Calculated properties

DFT (r2SCAN) gives Pd2CuIn in P4/mmm an atomic volume of 15.2 Å^3/atom. PET-OMat-S (machine-learned potential) predicts that the Nb-W-Co compound Nb<sub>5</sub>WCo<sub>4</sub> in P4/mmm, #123 (remark: doubtful: it relaxed to a cell whose proportions differ from the given one's by over 8%) has an atomic volume of 15.3 Å^3/atom.